First-principles data

According to r2SCAN+rVV10, Li-Ta co-doped wurtzite GaN with 16.7% Li and 16.7% Ta on the cation sites (zero stress, one Ga32Li8Ta8N48 special quasirandom structure (SQS), single-domain) (remark: this method missed its lab check) has a piezoelectric strain constant d31 of -3.2 pm/V and a piezoelectric strain constant d15 of -3.2 pm/V.
At the LDA level, Na-Y co-doped wurtzite ZnO with 16.7% Na and 16.7% Y on the cation sites (zero stress, one Zn32Na8Y8O48 special quasirandom structure (SQS), single-domain) (remark: the same calculation in r2SCAN+rVV10 missed its lab check; uncertain, as one strain is very soft) shows a piezoelectric strain constant d31 of -10.9 pm/V and a piezoelectric strain constant d15 of -16.4 pm/V.
At the HSE level, Ga- and P-codoped o-Hf0.5Zr0.5O2 (Pca2₁), Ga at 6.25% and P at 6.25% of the cation sublattice (fully relaxed, one Hf14Zr14Ga2P2O64 special quasirandom structure (SQS), single-domain, x_1 along the long axis and x_3 along P, with P referenced to fluorite) (remark: not checked against measurements) shows a piezoelectric strain constant d31 of -8.5 pm/V, a piezoelectric strain constant d32 of -2.4 pm/V, a piezoelectric strain constant d15 of -6.7 pm/V and a piezoelectric strain constant d24 of 6.1 pm/V.
At the r2SCAN+rVV10 level, polar orthorhombic (Pca21) Hf0.5Zr0.5O2 with La on 9.38% of the cation sites and V on 9.38% of the cation sites (stress-free, one quasi-random Hf13Zr13La3V3O64 cell, single domain, axis 1 the long one and 3 along the polarization as counted from fluorite) (remark: not checked against measurements; the polar phase is strongly distorted; uncertain, as one strain is very soft) shows a piezoelectric strain constant d31 of -28.9 pm/V, a piezoelectric strain constant d32 of -1.6 pm/V, a piezoelectric strain constant d15 of -26.8 pm/V and a piezoelectric strain constant d24 of 13.7 pm/V.